r2SCAN+D3(BJ)-ATM run on NbTi3O8 (C2/m), Hf substituting for Ti (site 1 of 2), 1-in-12 replacement finished: electronic density of states near the Fermi level (within about 0.4 eV) = 0.474 states/eV per atom
DFT (r2SCAN) run on Ti2CSb (R-3m), N substituting for C, 1-in-7 replacement finished: electronic density of states near the Fermi level (within about 0.4 eV) = 0.791 states/eV per atom
DFT (r2SCAN) run on Ti5Co3 (P4/mmm), Mg substituting for Ti (site 1 of 3), 1-in-20 replacement (remark: doubtful) finished: electronic density of states near the Fermi level (within about 0.4 eV) = 0.762 states/eV per atom, spin polarization near E_F = 15.20 %, total magnetization of the cell = 6.584 μ_B, maximum local spin moment = 1.268 μ_B
DFT (r2SCAN) run on ZrCuGaGe (P4/nmm) finished: electronic density of states near the Fermi level (within about 0.4 eV) = 0.466 states/eV per atom